α-cristobalite SiO2(101) with 4.9 single silanols per nm², W atom (in F4HO2W; bonded to 4 F and O, and to O of the surface) of the adsorbed product of the step O-WF5* + H2O2 → O-WF4(OOH)* + HF (earlier: WF6 binds at O-H and loses F as HF), coverage 0.61 per nm²; r2SCAN ΔSCF on r2SCAN+rVV10 geometries (remark: not checked against measurements; the product may have lower forms; less sure, as electrons probably drifted into a level that the hole pulls down; less sure for a transition metal in a compound); ΔBE(W 4f7/2) vs. gas-phase WF6 (reference W bonded to 6 F): -2.99 eV; core-hole screening part of the W 4f7/2 CLS relative to W coordinated to 6 F in an isolated WF6 molecule: -1.48 eV
gaseous Ti(OEt)4, name: tetraethoxotitanium; binary-encounter-Bethe (BEB) theory on G0W0 levels//ωB97X-D3(BJ) (remark: not checked against measurements); total electron-impact ionization cross section Q_ion(10 eV): 0.0276 Å²; total electron-impact ionization cross section Q_ion(12 eV): 1.07 Å²; total electron-impact ionization cross section Q_ion(15 eV): 4.08 Å²; total electron-impact ionization cross section Q_ion(20 eV): 11.5 Å²; total electron-impact ionization cross section Q_ion(30 eV): 22.6 Å²; total electron-impact ionization cross section Q_ion(50 eV): 32.2 Å²
hexagonal La2O3, H_{i} center, charge -1, D3d symmetry, local vibrational mode: the 2nd highest of 3; r²SCAN; fractional contribution of the defect's hydrogen atom to the kinetic energy of the mode: 0.80; fraction of the mode's kinetic energy on an O atom 2.56 Å from the defect's H (largest fraction among 6 such atoms): 0.03; proportion of the vibrational mode's kinetic energy carried by an O neighbour 2.56 Å away from the H of the defect (2nd greatest share of 6 such neighbours): 0.03; kinetic energy distribution (KED) fraction for the 3rd most contributing of 6 O atoms located 2.56 Å from the defect H: 0.03; mode kinetic energy fraction on the 4th largest contributor of the 6 O neighbours 2.56 Å from the defect's H: 0.03; mode kinetic energy fraction on the 5th largest contributor of the 6 O neighbours 2.56 Å from the defect's H: 0.03
o-HfO2 [Pca21, no. 29], Ta_{Hf} center, charge -1, spin 1, about C1 symmetry, nucleus: Hf with 7 O at 2.05 to 2.26 Å, 3.51 Å from the atom with the most spin; DD-PBE0 on HSE06 geometries (remark: the electron may be partly the host's own); spin-up minus spin-down electron count in the atom's Voronoi cell: 0.007 electrons